With HSE06, we obtain for interstitial fluorine (Fᵢ) diffusion in rutile tin(IV) oxide (path: the lowest for long-range travel along one line, charge -1) (remark: not checked against measurements) a migration barrier of 0.08 eV, a migration volume (positive if pressure raises the barrier) of 0.6 Å³, a slope of the migration barrier with tensile biaxial strain in the (001) plane of -6 meV/%, a slope of the migration barrier with tensile strain under uniaxial stress along [100] (minimum over orientations) of -43 meV/% and a slope of the migration barrier with tensile strain under uniaxial stress along [100] (maximum over orientations) of 40 meV/%.
With PBEsol on r²SCAN geometries, we obtain for tungsten diffusion by exchange with a vacancy in ruthenium monoaluminide (Pm3̄m) (replacing aluminum, with an aluminum-site vacancy as its partner) (remark: not checked against measurements; activation energies built on it missed their lab check) a migration barrier (in all three dimensions) of 4.46 eV and a top of the highest hop in which the guest moves (above the lowest guest-vacancy pair) of 4.46 eV.
Calculations on tin diffusion by exchange with a vacancy in titanium trialuminide (I4/mmm) (replacing aluminum, with an aluminum-site vacancy as its partner) with optB86b-vdW on r²SCAN geometries (remark: not checked against measurements; an upper bound; activation energies built on it missed their lab check) yield a migration barrier (within the (001) plane) of 0.79 eV, a upper bound on the migration barrier (in all three dimensions) of 1.40 eV and a top of the highest hop in which the guest moves (above the lowest guest-vacancy pair) of 0.63 eV.
With PBEsol, we obtain for the Nb adatom on the Si-terminated C40 NbSi₂(101̄1) surface (ideal bulk termination) (remark: the same calculation in r2SCAN missed its lab check on pure metals' adatoms; its lowest form is Nb on Si's site plus Si adatom; a lower path may exist; may depend on the cell's size; may not be converged with the cell's size; uses lower magnetic states in which it wasn't relaxed; another, rearranged cut of this plane is lower; this ideal face wouldn't be stable in equilibrium) a migration barrier (along [010]) of 1.72 eV, an activation energy of diffusion, formation plus migration (along [010], stoichiometric crystal at 300 °C) of 2.40 eV, a migration barrier counted from the lowest metastable state on its path (along [010]) of 0.91 eV, a saddle-point energy relative to the unreconstructed defect (along [010]) of 1.24 eV, a migration barrier (across [010]) of 2.16 eV and an activation energy of diffusion, formation plus migration (across [010], stoichiometric crystal at 300 °C) of 2.84 eV.
Calculations on interstitial lithium (Liᵢ) diffusion in zinc-blende SiGe (an ordered alloy, path: the lowest for long-range travel, charge +1) with HSE06 (remark: not checked against measurements) yield a migration barrier of 0.56 eV.
Calculations on diffusion of the interstitial H along the Σ5 (310)[001] symmetric tilt grain boundary in CsCl-type RhAl with r²SCAN (remark: not checked against measurements) yield a migration barrier (along [001]) of 0.29 eV, a migration barrier (along [1-30]) of 1.21 eV, a migration barrier in the easiest direction minus the bulk's of -0.05 eV and a migration barrier in the easiest direction minus the bulk's, plus the segregation energy of -1.51 eV.
Calculations on Cu_ad on fcc Cu(311) (ideal bulk termination) with r²SCAN (remark: this method missed its lab check) yield a migration barrier (along [0-11]) of 0.35 eV, an activation energy of diffusion, formation plus migration (along [0-11]) of 0.58 eV, a migration barrier (across [0-11]) of 0.97 eV and an activation energy of diffusion, formation plus migration (across [0-11]) of 1.20 eV.
Calculations on diffusion of the Co vacancy along the coincidence interface of B20 CoSi(001) with bcc Ta(110) (commensurate 6:15 supercell, rotated 1°, with Ta strained 2.7%/-3.2%) with PBEsol (remark: the same calculation in r2SCAN missed its lab check; an idealized interface; not relaxed in its magnetic state; the interface was relaxed in a higher electronic state) yield a migration barrier (along [100]) of 3.15 eV and a migration barrier (along [010]) of 3.15 eV.
Calculations on tungsten diffusion by exchange with a vacancy in ditantalum carbide (P3̄m1) (replacing tantalum, with a tantalum-site vacancy as its partner) with RPBE on r²SCAN geometries (remark: not checked against measurements; activation energies built on it missed their lab check) yield a migration barrier (within the (001) plane) of 3.75 eV, a upper bound on the migration barrier (in all three dimensions) of 4.11 eV and a top of the highest hop in which the guest moves (above the lowest guest-vacancy pair) of 3.75 eV.
Calculations on diffusion of the interstitial H along the (211) twin boundary in θ-CuAl2 with RPBE (remark: not checked against measurements) yield a migration barrier (along [01-1]) of 0.48 eV, a migration barrier (in the plane, perpendicular to [01-1]) of 0.48 eV, a migration barrier in the easiest direction minus the bulk's of 0.36 eV and a migration barrier in the easiest direction minus the bulk's, plus the segregation energy of 0.31 eV.
Calculations on silicon diffusion by exchange with a vacancy in elemental ruthenium (P6₃/mmc) (replacing ruthenium, with a ruthenium-site vacancy as its partner) with r²SCAN (remark: not checked against measurements) yield a migration barrier (within the (001) plane) of 1.75 eV, a upper bound on the migration barrier (in all three dimensions) of 1.77 eV, a top of the highest hop in which the guest moves (above the lowest guest-vacancy pair) of 0.64 eV and a solute-vacancy binding energy (positive if they attract) of 0.31 eV.
Calculations on the W adatom on Si-terminated W5Si3-type W5Si3(110) (surface atoms displaced to the lowest-energy structure found in the as-cut cell) with PBEsol (remark: the same calculation in r2SCAN missed its lab check on pure metals' adatoms) yield a migration barrier (along [001]) of 1.26 eV, an activation energy of diffusion, formation plus migration (along [001], stoichiometric crystal at 300 °C) of 3.32 eV, a migration barrier counted from the lowest metastable state on its path (along [001]) of 0.76 eV, a migration barrier (across [001]) of 1.51 eV and an activation energy of diffusion, formation plus migration (across [001], stoichiometric crystal at 300 °C) of 3.57 eV.
With PBEsol on r²SCAN geometries, we obtain for vacancy-mediated titanium self-diffusion in titanium (P6₃/mmc) (self-diffusion) (remark: not checked against measurements) a migration barrier (in all three dimensions) of 0.55 eV.
With r²SCAN, we obtain for interstitial fluorine (Fᵢ) diffusion in c-boron monoarsenide (path: the lowest for long-range travel, charge -1) (remark: not checked against measurements) a migration barrier of 0.84 eV.
Calculations on vacancy-assisted diffusion of substitutional magnesium on lanthanum sites in hexagonal lanthanum sesquioxide (path: the lowest for long-range travel within one plane, charge -4) with DD-r²SCAN (remark: the pair may not be bound; not checked against measurements) yield a migration barrier of 1.53 eV.
With RPBE, we obtain for the Zr vacancy on the Si-terminated (010) surface of CrB-type ZrSi (unreconstructed surface, lowest-energy termination) (remark: the same calculation in r2SCAN missed its lab check on pure metals' adatoms) a migration barrier (along [001]) of 2.38 eV, an activation energy of diffusion, formation plus migration (along [001], stoichiometric crystal at 300 °C) of 4.50 eV, a migration barrier counted from the lowest metastable state on its path (along [001]) of 1.76 eV, a migration barrier (across [001]) of 2.53 eV, an activation energy of diffusion, formation plus migration (across [001], stoichiometric crystal at 300 °C) of 4.65 eV and a migration barrier counted from the lowest metastable state on its path (across [001]) of 1.85 eV.